Calculated properties

formula, system, functional, average Bader charge of Zn [e], average Bader charge of Na [e], average Bader charge of Y [e], average Bader charge of O [e]
wurtzite-type ZnO with sodium substituted on 16.7% and yttrium on 16.7% of the cation sites, "stress-free, one quasi-random Zn32Na8Y8O48 cell", r2SCAN+rVV10, 1.26, 0.85, 2.16, -1.35